Mn-Co-Ga compound MnCo2Ga3 in P4/mmm, biaxially strained by -3.6% in the (110) plane
functional: DFT (PBEsol)
net magnetization: 0.36 μ_B/atom

Mg-Sc-Ag compound Mg4ScAg in P4/mmm
functional: AM05
remark: without LO-TO splitting
highest Γ-point phonon frequency: 253 cm-1

strontium gallium oxide (SrGa4O7) in C2/c
functional: DFT (r2SCAN)
ε(0): 9.5

HfMoWC2 in R3m
functional: DFT (PBEsol)
density of states N(E) averaged over approximately E_F ± 0.2 eV: 0.673 states/eV per atom
Voigt–Reuss–Hill shear modulus: 115.3 GPa
E_VRH: 299.1 GPa
C11: 379.1 GPa
C12: 97.75 GPa
C13: 224.0 GPa

yttrium zirconium antimonide (YZrSb) in P4/nmm
functional: DFT (PBEsol)
C33: 170.8 GPa
C44: 46.93 GPa
Poisson's ratio (Hill): 0.300

praseodymium nickel silicide (PrNiSi2) in Amm2
functional: DFT (PBEsol)
volume: 19.3 A^3/atom

Zn2STe in P-4m2, +0.8% uniaxial strain along [001]
functional: DFT (PBEsol)
volume: 23.4 A^3/atom

Cd2BeSeTe2 in Imm2
functional: DFT (r2SCAN)
shear sound speed (polycrystalline): 1.850 km s⁻¹
Debye temperature Θ_D from the average sound velocity: 202.1 K